First-principles data

Si3N4/Al0.25Ga0.75N (polar faces), N atom (bonded to 1 Si at 1.91 Å and 3 Ga at 1.97 to 2.17 Å; 5.1 Å from the defect's centre; 0.6 Å into the Al0.25Ga0.75N from the interface at the N face (000-1) of Al0.25Ga0.75N) at an N vacancy (charge +3; 2.3 Å into the amorphous Si3N4 from the interface at the N face (000-1) of Al0.25Ga0.75N) in a stack by HSE06 hybrid DFT (remark: one small model of the interface; includes a wider rearrangement of the stack) -> q_N (IAO, ground state) -0.88 e